First-principles data

formula & method & remark & result \\
\hline
Al(CH3) adsorbed on Cu(111) & rev-vdW-DF2 & this method missed its lab check & energy of formation from Al(s), CH$_4$(g) and H$_2$(g) -0.11 eV \\
cyclo-CH(O)CHCHCHCH adsorption structure on W(110) & optB88-vdW//rev-vdW-DF2 & the same calculation in rev-vdW-DF2 missed its lab check & formation energy referenced to gas-phase H$_2$O, CH$_4$ and H$_2$ 3.26 eV \\